Simulation summary

According to r2SCAN+rVV10, polar orthorhombic (Pca21) Hf0.5Zr0.5O2 with La on 12.5% of the cation sites and compensating vacancies on 3.12% of the O sites ((001) film at +2% biaxial strain, one quasi-random Hf14Zr14La4O62 cell, single domain, axis 1 the long one and 3 along the polarization as counted from fluorite) (remark: not checked against measurements; the polar phase is strongly distorted) has an elastic stiffness constant C11 of 234 GPa, an elastic stiffness constant C22 of 328 GPa, an elastic stiffness constant C33 of 338 GPa, an elastic stiffness constant C23 of 116 GPa, an elastic stiffness constant C13 of 88 GPa and an elastic stiffness constant C12 of 79 GPa.
According to LDA, polar o-phase HfO2 with Zr on 50% of cation sites, the dopants occupying neighbouring cation planes one after another, perpendicular to the Pca2_1 c axis (stress-free Hf16Zr16O64 cell, monodomain, 1 = long axis, 3 = polarization direction with fluorite as the nonpolar reference) (remark: not checked against measurements) has an elastic stiffness constant C11 of 419 GPa, an elastic stiffness constant C22 of 407 GPa, an elastic stiffness constant C33 of 388 GPa, an elastic stiffness constant C23 of 137 GPa, an elastic stiffness constant C13 of 133 GPa and an elastic stiffness constant C12 of 171 GPa.
According to HSE06, Hf0.5Zr0.5O2 with tungsten on 12.5% of its cation sites and charge-compensating vacancies on 6.25% of its cation sites, in the polar orthorhombic Pca2_1 phase (cell and ions relaxed to zero stress, single Zr14Hf12W4O64 SQS cell, single-domain state, 1 along the long axis, 3 along P measured from the fluorite phase) (remark: not checked against measurements; the polar phase is strongly distorted) has an elastic stiffness constant C11 of 160 GPa, an elastic stiffness constant C22 of 291 GPa, an elastic stiffness constant C33 of 271 GPa, an elastic stiffness constant C23 of 102 GPa, an elastic stiffness constant C13 of 26 GPa and an elastic stiffness constant C12 of 86 GPa.
According to LDA, Pca2₁ ZrO2 with 6.25% La on cation sites, compensated by vacancies on 1.56% of O sites ((111) layer strained biaxially by -1%, random alloy modelled by a single Zr30La2O63 SQS, no domain walls, long axis as 1 and polarization direction as 3, fluorite taken as the nonpolar reference) (remark: not checked against measurements) has an elastic stiffness constant C11 of 384 GPa, an elastic stiffness constant C22 of 364 GPa, an elastic stiffness constant C33 of 356 GPa, an elastic stiffness constant C23 of 131 GPa, an elastic stiffness constant C13 of 135 GPa and an elastic stiffness constant C12 of 164 GPa.
According to PBEsol, w-AlN with 6.25% Zr and 2.08% compensating vacancies on the cation sublattice (no applied stress, one SQS realization with cell contents Al44Zr3N48, uniformly poled (one domain)) (remark: not checked against measurements) has an elastic stiffness constant C11 of 343 GPa, an elastic stiffness constant C12 of 139 GPa, an elastic stiffness constant C13 of 111 GPa, an elastic stiffness constant C33 of 290 GPa and an elastic stiffness constant C44 of 104 GPa.
According to PBEsol, layer-ordered wurtzite GaN with Sc on 50% of cation sites, all in every second (0001) cation layer (monodomain state, Ga24Sc24N48 cell at its equilibrium lattice parameters) (remark: not checked against measurements) has an elastic stiffness constant C11 of 259 GPa, an elastic stiffness constant C12 of 120 GPa, an elastic stiffness constant C13 of 119 GPa, an elastic stiffness constant C33 of 193 GPa and an elastic stiffness constant C44 of 54 GPa.
According to r2SCAN+rVV10, wurtzite GaN with Mg on 8.33% of the cation sites and Ta on 4.17% of the cation sites (stress-free, one quasi-random Ga42Mg4Ta2N48 cell, single domain) (remark: not checked against measurements) has an elastic stiffness constant C11 of 335 GPa, an elastic stiffness constant C12 of 132 GPa, an elastic stiffness constant C13 of 102 GPa, an elastic stiffness constant C33 of 355 GPa and an elastic stiffness constant C44 of 89 GPa.
At the HSE06 level, polar orthorhombic (Pca2_1) Hf0.5Zr0.5O2, Ga on 6.25% of cation sites, Sc on 6.25% of cation sites, compensating O vacancies on 3.12% of O sites (cell and ions relaxed to zero stress, single Hf14Zr14Ga2Sc2O62 SQS cell, single-domain state, 1 along the long axis, 3 along P measured from the fluorite phase) (remark: not checked against measurements; the polar phase is strongly distorted; a more distorted form of the stress-free polar phase is lower) shows an elastic stiffness constant C11 of 302 GPa, an elastic stiffness constant C22 of 376 GPa, an elastic stiffness constant C33 of 375 GPa, an elastic stiffness constant C23 of 127 GPa, an elastic stiffness constant C13 of 88 GPa and an elastic stiffness constant C12 of 117 GPa.
At the PBEsol level, Al0.75Sc0.25N (wurtzite), Y content 16.7% of cation sites ((0001) layer biaxially strained by 0%, one quasi-random Al28Sc12Y8N48 structure, one polar domain) (remark: not checked against measurements) shows an elastic stiffness constant C11 of 252 GPa, an elastic stiffness constant C12 of 142 GPa, an elastic stiffness constant C13 of 127 GPa, an elastic stiffness constant C33 of 172 GPa and an elastic stiffness constant C44 of 86 GPa.
At the r2SCAN level, AlN (wurtzite), B content 16.7% of cation sites ((0001) layer biaxially strained by 0%, one quasi-random Al40B8N48 structure, one polar domain) (remark: not checked against measurements) shows an elastic stiffness constant C11 of 436 GPa, an elastic stiffness constant C12 of 145 GPa, an elastic stiffness constant C13 of 118 GPa, an elastic stiffness constant C33 of 401 GPa and an elastic stiffness constant C44 of 133 GPa.
At the HSE06 level, wurtzite AlN with Ga on 8.33% of the cation sites and Y on 8.33% of the cation sites (stress-free, one quasi-random Al40Ga4Y4N48 cell, single domain) (remark: not checked against measurements) shows an elastic stiffness constant C11 of 353 GPa, an elastic stiffness constant C12 of 140 GPa, an elastic stiffness constant C13 of 115 GPa, an elastic stiffness constant C33 of 331 GPa and an elastic stiffness constant C44 of 103 GPa.
According to PBEsol, wurtzite-type AlN with calcium substituted on 16.7% and zirconium on 16.7% of the cation sites ((0001) layer biaxially strained by -1%, one quasi-random Al32Ca8Zr8N48 structure, one polar domain) (remark: not checked against measurements) has an elastic stiffness constant C11 of 258 GPa, an elastic stiffness constant C12 of 133 GPa, an elastic stiffness constant C13 of 118 GPa, an elastic stiffness constant C33 of 220 GPa and an elastic stiffness constant C44 of 69 GPa.